Calculated properties

hexagonal ordered Ta0.5Nb0.5C in P-6, No. 174 was studied in PET-OMat-S (machine-learned potential), where its bulk modulus K equals 258 GPa.
trigonal CrTiHfN3 in P3m1, No. 156 was studied in MACE-MPA-0 (machine-learned potential), where its E_form equals -1.3 eV atom⁻¹.
orthorhombic ordered W0.75Mo0.25O3 in Pmm2, No. 25 (uniaxial strain ε = +0.8% along [010]) was studied in PET-OMAD-S (machine-learned potential), where its elastic strain energy equals 0.568 meV per atom and its axial stress under uniaxial loading (tensile positive) equals 1.633 GPa.
B2 RuAl in Pm-3m (+2% biaxial strain in the (111) plane, other dimensions held) was studied in rev-vdW-DF2, where its DOS near EF (about ±0.2 eV) equals 0.848 states/eV per atom, its mean Fermi velocity ⟨vF⟩ equals 5.266 10⁵ m/s, its elastic strain energy equals 15.82 meV per atom and its avg. in-plane stress (+ = tension) equals 8.831 GPa.
W5Mo3 in P2 (+2.25% shear strain between [001] and [010]) was studied in r²SCAN, where its theoretical VBM–CBM gap equals 0.0 eV.
Within GGA-PBE, rhombohedral MgZnSn2O6 in R3, No. 146 is found to have a mean atomic volume of 12 Å^3/atom.
AlB3N4 in P-43m (+4.5% uniaxial strain along [111], other dimensions held) was studied in GFN1-xTB (tight binding), where its elastic strain energy equals 23.37 meV per atom and its axial stress under uniaxial loading (tensile positive) equals 21.70 GPa.
Within PET-OMat-S (machine-learned potential), monoclinic In4PAsSb2 in Pm, No. 6 is found to have an elastic Debye temperature θD of 219.9 K.
Within SCAN, orthorhombic HfGeO4 (hafnium germanate) in Pmmn, No. 59 (remark: doubtful: it includes the strain energy of another functional's geometry) is found to have an E_form of -2.6 eV atom⁻¹.
orthorhombic ordered Hf0.5Ti0.5O2 in Pmmm, No. 47 (uniaxial strain ε = -3.6% along [100]) was studied in GGA-PBEsol, where its hole conductivity effective mass (directional harmonic mean) equals 3.112 m_e, its elastic strain energy equals 18.99 meV per atom and its axial stress under uniaxial loading (tensile positive) equals -14.83 GPa.
Within SCAN, hexagonal ordered W0.5Mo0.5Te2 in P-6m2, No. 187 is found to have an average electron effective mass of 0.45 m_e.
rhombohedral BiSb3Se3Te3 in R3m, No. 160 (+1.6% isotropic strain within the (001) plane) was studied in MACE-MPA-0+D3(BJ) (machine-learned potential), where its mean atomic volume equals 30 Å^3/atom.
KLiBi2O6 in R32 (on the lattice of KLiNb2O6) was studied in SevenNet-l3i5 (machine-learned potential) (remark: without LO-TO splitting), where its top zone-centre optical mode equals 743 1/cm.
Within vdW-DF-C09, triclinic LuAgAs4O12 in P-1, No. 2 (remark: doubtful) is found to have a hole conductivity effective mass (directional harmonic mean) of 2.145 m_e.
hexagonal BeAu2SiC2 in P-6m2, No. 187 was studied in rev-vdW-DF2, where its mean atomic volume equals 13 Å^3/atom.
Within r²SCAN, triclinic Sn2Si7C in P1, No. 1 (-1.2% isotropic strain within the (001) plane) is found to have a longest center-to-vertex distance in the Si coordination polyhedron of 2.573 Å and a (001) out-of-plane strain of 0.600 %.